DFT results

Rb₃K₃CaBr₈ [R3̄m] | r2SCAN+rVV10 | formation energy: -2.04 eV/atom
Gd₂CCl [R3̄m] | r2SCAN meta-GGA | unscreened plasma energy of free electrons: 3.05 eV | least unscreened plasma energy over polarisations: 1.99 eV | lowest plasmon: 12.70 eV | sunlight absorbed by an opaque piece: 65 % | daylight through a 10 nm film: 65 % | width of hyperbolic range: 0.40 eV
Sc₂AlMoO₆ [R3] | r2SCAN+U | elastic constant (C15): -21.8 GPa
W₃GaAl₃Ge₂ [C2] | r2SCAN meta-GGA | mean Bader charge (W): -0.94 e | mean Bader charge (Ga): -0.47 e | mean Bader charge (Al): 1.67 e | mean Bader charge (Ge): -0.86 e
Ni₄IrPt₅ [P4/mmm] | r2SCAN meta-GGA | states at the Fermi level: 1.10 per eV per atom
AgZn₄Ga [F4̄3m] | r2SCAN meta-GGA | states at the Fermi level per eV per atom of its element (Ag 4d): 0.049 | states at the Fermi level per eV per atom of its element (Zn 3d): 0.007 | states at the Fermi level per eV per atom of its element (Ga 4s): 0.11 | states at the Fermi level per eV per atom of its element (Ga 4p): 0.29
RbIn₃Cr₂O₈(OH)₆ [R3̄m] | r2SCAN + SOC | valence spin splitting: 0.00 meV | valence spin splitting coefficient α: 0.00 eV Å | conduction spin splitting: 0.00 meV | conduction spin splitting coefficient α: 0.00 eV Å
Mo₂CoIr₅ [Amm2] | r2SCAN meta-GGA | mean Bader basin volume (Mo): 11.8 Å³ | mean Bader basin volume (Co): 10.2 Å³ | mean Bader basin volume (Ir): 15.7 Å³